First-principles data

Task: estimate the ωB97M-V//ωB97X-D3(BJ) result for the dissociative attachment process e + ZrOCl → O + ZrCl⁻ in the gas phase (remark: not checked against measurements).
Answer: thermochemical onset at 0 K 6.65 eV